{"compound": "distorted infinite-layer CaFeO2", "method": "r2SCAN linear response", "spin-wave bandwidth (linear response) [meV]": 94, "Weiss temperature from linear-response exchange parameters [K]": -578, "magnon velocity from linear response [km s⁻¹]": 36.3, "mean-field Néel temperature T_N from linear-response theory [K]": 677}
{"compound": "KCuMnS2", "space_group": "I-4m2", "method": "r2SCAN linear response", "spin-wave bandwidth (linear response) [meV]": 66, "Weiss temperature from linear-response exchange parameters [K]": -570, "magnon velocity from linear response [km s⁻¹]": 27.0}